Computed values

near-interfacial V_O in an amorphous Al2O3/InGa3Zn2O8 bilayer, both layers amorphous (3.1 Å from interface 2 in a-Al2O3, coordinated by 3 Al) was studied in hybrid DFT (HSE06) (remark: one site in one model; one charge is only metastable; a lower structure may be missing; this method missed its lab check), where its thermodynamic charge-state transition energy (+2/+1) measured from the valence band top of amorphous InGa3Zn2O8 equals 4.48 eV, its CTL (+2/+1) depth below the a-InGa3Zn2O8 CBM equals -1.62 eV, its thermodynamic charge-state transition energy (+2/+1) measured from the valence band top of amorphous Al2O3 equals 4.16 eV, its CTL (+2/+1) depth below the a-Al2O3 CBM equals 1.28 eV, its thermodynamic charge-state transition energy (+2/0) measured from the valence band top of amorphous InGa3Zn2O8 equals 4.00 eV and its CTL (+2/0) depth below the a-InGa3Zn2O8 CBM equals -1.14 eV.
Within TASK, V_O with 2 added H near the a-HfO2/a-InGa3Zn2O8 interface (distance from interface 1 into the amorphous HfO2: 2.0 Å) (remark: one site in one model; one charge is only metastable; the same calculation in HSE06 missed its lab check) is found to have a thermodynamic charge-state transition energy (+2/0) measured from the valence band top of amorphous InGa3Zn2O8 of 3.04 eV.